Calculated properties

At the HSE06 level, barium indate in P21/c, #14 shows an E_form of -2.0 eV atom⁻¹. At the PET-MAD-S 1.6 (machine-learned potential) level, ordered CaHg0.5Zn0.5Te2 in R3m, #160 (remark: without LO-TO splitting) shows a highest Γ-point phonon frequency of 231 cm-1. At the r2SCAN level, tin triphosphide in Pmm2, #25 (remark: without LO-TO splitting) shows a highest Γ-point phonon frequency of 348 cm-1. At the r2SCAN+SOC level, Au1 Cu3 Zn4 in P4/mmm, #123 shows an E_form of -0.1 eV atom⁻¹. At the r2SCAN level, K2NiF4-type barium orthostannate (uniaxial strain ∥ [110]: +1%) shows a static dielectric constant κ of 18. According to PBEsol, CdPt2Si2 in C2/m has a D(E) averaged from about 0.2 eV below to about 0.2 eV above EF of 0.327 states/eV per atom, a Voigt–Reuss–Hill shear modulus of 54.20 GPa, an isotropic Young's modulus in the Voigt–Reuss–Hill (VRH) scheme of 145.2 GPa, a Poisson's ratio (Voigt–Reuss–Hill average) of 0.340, a polycrystalline longitudinal sound velocity of 4.480 km/s and a S-wave velocity of the polycrystalline material of 2.208 km/s. According to LDA, Hg2AsI2 in P-1 has a mean atomic volume of 28 Å3/atom. According to PBEsol, sodium tetrafluorobromate in I-4, #82 has an average nearest-neighbour interatomic distance of 1.962 Å and an average Na-site bond length (4 nearest neighbors) of 2.225 Å.